Simulation summary

According to DFT (PBEsol), the (100) surface of Si3C in Pmn21 (10.0 Å film) has a mean nearest-neighbour (NN) spacing of 1.864 Å, a slab thickness between the outermost nuclei of 8.307 Å and a minimum interatomic distance of 1.781 Å. According to rVV10, a sheet of MgSiTe3 in R3m (1 layer) has a mean nearest-neighbour (NN) spacing of 2.820 Å, an out-of-plane distance between the outermost atoms of 7.085 Å and a lattice parameter a of 3.965 Å. At the DFT (PBE) level, a (11-20)-oriented surface of C2PbSi in R3m (t_film = 6.8 Å) shows a mean nearest-neighbour (NN) spacing of 1.844 Å, a slab thickness between the outermost nuclei of 6.849 Å and a minimum interatomic distance of 1.386 Å. According to DFT (PBEsol), a (0001)-oriented surface of GeSiTa in P3212 (t_film = 6.6 Å) has a mean nearest-neighbour (NN) spacing of 2.617 Å, a slab thickness between the outermost nuclei of 4.759 Å and a minimum interatomic distance of 2.530 Å. According to PBE+D3(BJ), a 2D sheet of PtSSe in P21/m (2-layer slab) has a mean nearest-neighbour (NN) spacing of 2.434 Å, an out-of-plane distance between the outermost atoms of 7.548 Å and an average interlayer spacing of 4.913 Å. At the DFT (PBEsol) level, a (100)-oriented surface of MgS4Zn3 in Pmn21 (t_film = 7.7 Å) shows a mean nearest-neighbour (NN) spacing of 2.283 Å, a slab thickness between the outermost nuclei of 6.286 Å and a minimum interatomic distance of 2.235 Å. At the DFT (PBEsol) level, a (11-20)-oriented surface of AlBP2 in P3m1 (t_film = 7.0 Å) shows a mean nearest-neighbour (NN) spacing of 2.037 Å, a slab thickness between the outermost nuclei of 6.084 Å and a minimum interatomic distance of 1.908 Å. At the DFT (PBEsol) level, a (110)-oriented surface of GaInPt in F-43m (t_film = 8.7 Å) shows a mean nearest-neighbour (NN) spacing of 2.588 Å, a slab thickness between the outermost nuclei of 6.992 Å and a minimum interatomic distance of 2.517 Å. At the DFT-LDA level, the (110) surface of WAs in I41md (4.7 Å film) shows a mean nearest-neighbour (NN) spacing of 2.532 Å, a slab thickness between the outermost nuclei of 3.923 Å and a minimum interatomic distance of 2.509 Å. At the DFT (PBEsol) level, the (110) surface of MnCoPdNi in Pmm2 (8.5 Å film) shows a mean nearest-neighbour (NN) spacing of 2.440 Å, a slab thickness between the outermost nuclei of 6.633 Å and a minimum interatomic distance of 2.384 Å. At the DFT (PBEsol) level, a (11-20)-oriented surface of AuCd in R-3m (t_film = 7.5 Å) shows a mean nearest-neighbour (NN) spacing of 2.830 Å, a slab thickness between the outermost nuclei of 6.311 Å and a minimum interatomic distance of 2.776 Å. At the PBE+D3(BJ) level, a 2D sheet of Sc2Te3 in R-3m (3-layer slab) shows a mean nearest-neighbour (NN) spacing of 2.861 Å, an out-of-plane distance between the outermost atoms of 26.82 Å and an average interlayer spacing of 9.954 Å. According to DFT (PBE), a (100)-oriented surface of AlGa2NP2 in Imm2 (t_film = 3.6 Å) has a mean nearest-neighbour (NN) spacing of 2.087 Å, a slab thickness between the outermost nuclei of 4.359 Å and a minimum interatomic distance of 1.805 Å. According to DFT (PBEsol), a (110)-oriented surface of N5Nb2Ti3 in I4/mmm (t_film = 8.6 Å) has a mean nearest-neighbour (NN) spacing of 2.065 Å, a slab thickness between the outermost nuclei of 6.930 Å and a minimum interatomic distance of 1.955 Å. According to DFT (PBEsol), a (100)-oriented surface of HfO4Ti in I-4m2 (t_film = 5.8 Å) has a mean nearest-neighbour (NN) spacing of 1.893 Å, a slab thickness between the outermost nuclei of 4.816 Å and a minimum interatomic distance of 1.746 Å. At the DFT (PBEsol) level, the (010) surface of Na2CeYSe4 in C2/m (4.2 Å film) shows a mean nearest-neighbour (NN) spacing of 2.751 Å, a slab thickness between the outermost nuclei of 2.755 Å and a minimum interatomic distance of 2.674 Å. According to DFT (PBE), a (001)-oriented surface of Co2GeSi in P21 (t_film = 4.6 Å) has a mean nearest-neighbour (NN) spacing of 2.292 Å, a slab thickness between the outermost nuclei of 3.755 Å and a minimum interatomic distance of 2.223 Å. At the DFT (PBE) level, a sheet of PdNb2SeS5 shows a mean nearest-neighbour (NN) spacing of 2.431 Å, an out-of-plane distance between the outermost atoms of 3.855 Å, a lattice parameter a of 3.300 Å, a cell length b of 18.33 Å, a mean S–neighbor distance (3 nearest neighbors) of 2.488 Å and a mean Se–neighbor distance (3 nearest neighbors) of 2.575 Å. At the r2SCAN+D3(BJ) level, a sheet of BiSbSeTe2 in P2/m (3 layers) shows a mean nearest-neighbour (NN) spacing of 2.998 Å, an out-of-plane distance between the outermost atoms of 27.65 Å and an average interlayer spacing of 10.24 Å. According to rev-vdW-DF2, a 2D sheet of Br2Pd in R-3m (1 ML) has a mean nearest-neighbour (NN) spacing of 2.637 Å, an out-of-plane distance between the outermost atoms of 2.991 Å and a lattice parameter a of 3.763 Å. According to DFT (PBE), a (001) slab of Fe4Ni (around 7 angstroms thick, outermost iron swapped out for ruthenium) has a mean nearest-neighbour (NN) spacing of 2.462 Å, an out-of-plane distance between the outermost atoms of 5.659 Å and a d_NN between a substituted site and the rest of the film of 2.456 Å. At the DFT (PBE) level, a (11-20)-oriented surface of SSe2Zn3 in P3m1 (t_film = 4.0 Å) shows a mean nearest-neighbour (NN) spacing of 2.338 Å, a slab thickness between the outermost nuclei of 2.480 Å and a minimum interatomic distance of 2.269 Å. According to DFT (PBE), a (100) slab of Co2IrNi (thickness ≈ 10 Å, indexed as {100} in the underlying tetragonal cell, Al substituted for the outermost Co) has a mean nearest-neighbour (NN) spacing of 2.472 Å, an out-of-plane distance between the outermost atoms of 8.821 Å and a d_NN between a substituted site and the rest of the film of 2.447 Å. According to DFT (PBEsol), a (110)-oriented surface of Cr5W2 in C2/m (t_film = 8.0 Å) (remark: doubtful) has a mean nearest-neighbour (NN) spacing of 2.370 Å, a slab thickness between the outermost nuclei of 6.902 Å and a minimum interatomic distance of 2.288 Å. According to DFT (PBEsol), a (100)-oriented surface of B2CNi2Y in I4/mmm (t_film = 3.5 Å) has a mean nearest-neighbour (NN) spacing of 1.797 Å, a slab thickness between the outermost nuclei of 1.948 Å and a minimum interatomic distance of 1.471 Å. According to DFT (PBE), a (001)-oriented surface of NaCl-type SbSn (t_film = 15.5 Å) has a mean nearest-neighbour (NN) spacing of 2.999 Å, a slab thickness between the outermost nuclei of 12.32 Å and a minimum interatomic distance of 2.948 Å. At the DFT (PBE) level, a (001)-oriented surface of rock-salt CHf in Fm-3m (t_film = 7.0 Å) shows a mean nearest-neighbour (NN) spacing of 2.278 Å, a slab thickness between the outermost nuclei of 4.634 Å and a minimum interatomic distance of 2.238 Å. According to DFT (r2SCAN), the (11-20) surface of Na2PtC2 in P-3m1 (4.5 Å film) has a mean nearest-neighbour (NN) spacing of 1.874 Å, a slab thickness between the outermost nuclei of 2.403 Å and a minimum interatomic distance of 1.268 Å. According to DFT (PBEsol), a (001)-oriented surface of orthorhombic GaLaO3 in Pnma (t_film = 5.5 Å) has a mean nearest-neighbour (NN) spacing of 2.015 Å, a slab thickness between the outermost nuclei of 4.594 Å and a minimum interatomic distance of 1.891 Å. According to DFT (PBE), a (100)-oriented surface of Al4As5Ga in Imm2 (t_film = 4.1 Å) has a mean nearest-neighbour (NN) spacing of 2.416 Å, a slab thickness between the outermost nuclei of 2.511 Å and a minimum interatomic distance of 2.413 Å. According to DFT (PBE), a (100)-oriented surface of ε-Ag3Sn (t_film = 7.3 Å) has a mean nearest-neighbour (NN) spacing of 2.977 Å, a slab thickness between the outermost nuclei of 5.111 Å and a minimum interatomic distance of 2.916 Å. According to DFT (PBE), a (001)-oriented surface of osbornite (NTi) (t_film = 10.6 Å) has a mean nearest-neighbour (NN) spacing of 2.081 Å, a slab thickness between the outermost nuclei of 8.629 Å and a minimum interatomic distance of 2.011 Å.